According to optB86b-vdW, monoclinic BaSrZnO2Br2 in Cm, no. 8 (remark: doubtful: it includes the strain energy of another functional's geometry) has an energy of mixing from Ba2ZnO2Br2 and Sr2ZnO2Br2 in the C2/m structure of 5.783 meV/atom.